Simulation summary

With r2SCAN+SOC, we obtain for CdHg4ZnS6 (space group Cm) (remark: doubtful: it includes the strain energy of another functional's geometry) an enthalpy of formation of -0.46 eV atom⁻¹.

With DFT-PBEsol, we obtain for a neutral Si vacancy (3-fold site) in Y2Au2Si3 (space group P2_1/m) (28-atom cell, from the pure elements) a formation energy of 1.37 eV.

Calculations on Ta2SnTe6 (space group C2/m) with rSCAN yield a N(E) within ~0.4 eV of EF of 0.453 states/eV per atom.

Calculations on a neutral Al-on-Sn antisite defect in La9AlSn2 (space group P4/mmm) (24-atom cell, from the pure elements) with BLYP (remark: doubtful: it includes the strain energy of another functional's geometry) yield a formation energy of 0.70 eV.

With DFT-HSE06, we obtain for Mg3Y3Zn2Al (10-10) (space group P-62m) (13.1 Å film) (remark: doubtful: it includes the strain energy of another functional's geometry) a surface energy per unit area of 1.30 J/m^2.

With r2SCAN+rVV10, we obtain for Sr2Mn2SnO8 (space group C2/m) a total magnetic moment per atom of 0.46 μB/atom.

Calculations on BaCo2F6 (11-20) (space group P-31m) (5.3 Å film) with HISS yield an ionization potential of 8.08 eV.

Calculations on a neutral interstitial O atom in Y4Si3 (space group I-43d) (28-atom cell) with BEEF-vdW (remark: doubtful: the average over energy may be far from the value at the Fermi level itself, and can even change the other way) yield a N(E) within ~0.4 eV of EF of 0.391 states/eV per atom.

Calculations on a Pb substitutional on Pt in PtTe2 (space group P-3m1) (1 in 9) with sX-LDA yield a N(E) within ~0.4 eV of EF of 0.359 states/eV per atom.

Calculations on ordered PbSe0.4Te0.6 (100) (space group Immm) (8.9 Å film) with DFT-PBEsol (remark: doubtful: the cells may differ in a second way, such as a distortion that only some of them made, so their differences needn't come from the stated change) yield a surface energy per unit area of 0.33 J/m^2.

Calculations on a neutral Nb interstitial in Nb6Mn3O11 (space group P-3m1) (40-atom cell) with PBEsol+DMFT (remark: not the ground state) yield a highest long-lived on-site d-electron moment in the paramagnetic (PM) phase of 4.822 Bohr magnetons and a largest equal-time local magnetic moment of any d shell of 4.840 Bohr magnetons.

Calculations on MgCoAs (110) (space group Pnma) (5.0 Å film) with DFT-r2SCAN yield a total magnetic moment per atom of 0.46 μB/atom.